Computed values

- NiAs-type PtSn, (0001)-plane biaxial strain: +0.75%: HISS density of states within about 0.2 eV of the Fermi level 0.286 states/eV per atom, mean Fermi velocity 13.29 10⁵ m/s, energy relative to the unstrained cell 2.063 meV/atom, mean in-plane stress, positive in tension 2.309 GPa
- Ge3 Hf1 N2 Zr4 (Fmmm): DFT-r2SCAN density of states within about 0.2 eV of the Fermi level 0.654 states/eV per atom
- Ir3 Ti1 (Pm3̄m), at the lattice parameters of TiNi₃: DFT-HSE06 density of states within about 0.2 eV of the Fermi level 0.371 states/eV per atom, mean Fermi velocity 7.634 10⁵ m/s
- LuOsH6 (R-3m): SCAN+rVV10 density of states within about 0.2 eV of the Fermi level 0.149 states/eV per atom, spin polarisation near the Fermi level -68.33 %, largest spin moment on one atom 0.787 μB
- Zr3PdAl3Si2 (P-62m): optB86b-vdW density of states within about 0.2 eV of the Fermi level 0.682 states/eV per atom
- B19 TiPt (Pmma): DFT-PBEsol density of states within about 0.2 eV of the Fermi level 0.984 states/eV per atom, mean Fermi velocity 3.434 10⁵ m/s
- Zr3SeTe5 (P3m1), -0.8% biaxial strain in the (0001) plane: mBEEF density of states within about 0.2 eV of the Fermi level 0.221 states/eV per atom
- YZrCu2 (Fm-3m): DFT-PBEsol density of states within about 0.2 eV of the Fermi level 1.207 states/eV per atom, mean Fermi velocity 2.708 10⁵ m/s, spin polarisation near the Fermi level 19.00 %, shear modulus (Hill average) 29.22 GPa, Young's modulus (Hill average) 79.83 GPa, elastic constant C11 128.2 GPa
- Hf2 Pt1 V3 (R3̄m), uniaxial strain ε = -0.75% along [0001]: OFR2 density of states within about 0.2 eV of the Fermi level 0.814 states/eV per atom, energy relative to the unstrained cell 0.844 meV/atom, uniaxial stress, positive in tension -1.820 GPa
- CuGePSe (R3m): DFT-r2SCAN density of states within about 0.2 eV of the Fermi level 0.130 states/eV per atom
- Zr5VAu2 (P-4m2): DFT-PBEsol (remark: not the ground state) density of states within about 0.2 eV of the Fermi level 0.887 states/eV per atom, spin polarisation near the Fermi level -8.36 %, largest spin moment on one atom 0.753 μB
- C1 Cr1 N1 Zr1 (R3m): r2SCAN+SOC (remark: not the ground state) density of states within about 0.2 eV of the Fermi level 0.262 states/eV per atom, largest spin moment on one atom 2.769 μB, largest orbital moment on one atom, in size 0.017 μB